1. C3H3IN2O3 (space group P21/m), at 1.5 GPa: HSE06+D3(BJ) (remark: without LO-TO splitting) highest phonon wavenumber at q = 0 (without LO–TO splitting) 3233 cm^-1
2. PtRh5TaTi (space group Pmm2): HSE (remark: without LO-TO splitting) highest phonon wavenumber at q = 0 (without LO–TO splitting) 247 cm^-1
3. OsO2F4 (space group P6_1): PET-OMAD-S+D3(BJ) (machine-learned potential) (remark: without LO-TO splitting) highest phonon wavenumber at q = 0 (without LO–TO splitting) 1008 cm^-1
4. PdPtGeSi (space group P4mm): GGA-PBEsol (remark: without LO-TO splitting) highest phonon wavenumber at q = 0 (without LO–TO splitting) 329 cm^-1